Sn2AuPd5 in Amm2, #38; PBE; density of states within about 0.2 eV of the Fermi level: 0.375 states/eV per atom
SnIn2NiO6 in P-6m2, #187; PET-OMat-S (machine-learned potential); bulk modulus: 150 GPa
GeSi2O6 in C2; AM05; mean electron effective mass: 0.55 electron masses
KNbO3 in Pm-3m, +1.2% uniaxial strain along [111]; LDA (remark: without LO-TO splitting); highest zone-center phonon frequency: 532 cm⁻¹ [measured: unstrained KNbO3 (cubic, Pm-3m): highest zone-centre phonon 826 cm⁻¹ (710 K, LO3 mode, IR reflectance)]
Pt3Fe in P4/mmm, #123, ε_[001] = -0.8%, uniaxial; SevenNet-0 (machine-learned potential); energy relative to the unstrained cell: 0.278 meV/atom; uniaxial stress, positive in tension: -0.753 GPa
CdHg2ZnTe4 in Pmm2, +1.2% uniaxial strain along [001]; PBE; volume: 34.9 Å³ per atom
spinel CdY2S4, (001) biaxial strain, ε = -0.5%; r²SCAN; volume: 25.3 Å³ per atom
SnGe2N4 in R3m, #160; PET-OMAD-S (machine-learned potential); elastic constant C44: 124.3 GPa; Poisson's ratio (Hill average): 0.227; Vickers hardness (empirical estimate): 20.12 GPa; longitudinal speed of sound in a polycrystal: 7.413 km/s; transverse speed of sound in a polycrystal: 4.406 km/s; elastic Debye temperature: 651.9 K
InGa5Al2Se8 in P3m1, -1.5% biaxial strain in the (0001) plane; LDA; computed band gap: 1.06 eV
SnNiAg2 in Pmn2_1, #31, (010) biaxial strain, ε = -0.8%; PBEsol; lattice constant a: 4.520 Å; lattice constant b: 4.885 Å; lattice constant c: 5.815 Å; density: 10.17 g/cm³; mean distance to the nearest neighbour: 2.744 Å; shortest distance from Ag to its first shell of neighbours: 2.745 Å
Bi2S3, 2D sheet; PBEsol; electron affinity: 5.36 eV
Sn2Co4Lu in P4_2/mnm, #136; PBE; lattice constant a: 7.342 Å; lattice constant c: 4.222 Å
Pd7Pt7Li2 in C2, #5, (001) biaxial strain, ε = +0.5%; PBEsol; lattice constant a: 9.505 Å; lattice constant b: 5.472 Å; lattice constant c: 9.412 Å; density: 15.29 g/cm³; mean distance to the nearest neighbour: 2.702 Å; shortest distance from Pd to its first shell of neighbours: 2.686 Å
Pd2PtTiSi4 in Pm, #6; PBEsol; lattice constant a: 5.540 Å; lattice constant b: 3.465 Å; lattice constant c: 6.213 Å; density: 7.911 g/cm³; mean distance to the nearest neighbour: 2.457 Å; β of the conventional cell: 90.16 °
B2CSe in P3m1, #156; rev-vdW-DF2; computed smallest direct gap: 3.316 eV
BiCl3, 2D sheet; WC; ionization potential: 7.69 eV
NbHfB2 in Pmn2_1, #31; r²SCAN; volume: 12.1 Å³ per atom
Sr4VNbO8 in Cmmm; PBE+U; lattice constant a: 5.692 Å; lattice constant b: 12.71 Å; lattice constant c: 5.652 Å
Al3Ga3In2N8 in Pm, #6, (001) biaxial strain, ε = -3%; mBJ; hole mass (harmonic mean over directions): 0.828 m_e
Cs2PbSnBr6 in P4/mmm, P4/mmm order with 33% unlike pairs; AM05 (remark: doubtful: it includes the strain energy of another functional's geometry); energy relative to the Fm-3m order: 0.498 meV/atom
MgP2W2O10 in P1, #1; PET-OMat-S (machine-learned potential); lowest optical phonon at the zone centre (negative if imaginary): 80.75 cm⁻¹
vacancy-ordered double perovskite Cs2SnCl6 in Fm-3m; PBE; Poisson's ratio (Hill average): 0.279; longitudinal speed of sound in a polycrystal: 2.138 km/s; transverse speed of sound in a polycrystal: 1.183 km/s; elastic Debye temperature: 120.7 K
FeB-type TiSi, (100) biaxial strain, ε = -2.4%; PBE; volume: 14.6 Å³ per atom
PbSnSi2P2As2 in Cm, #8; r²SCAN; density of states within about 0.4 eV of the Fermi level: 0.320 states/eV per atom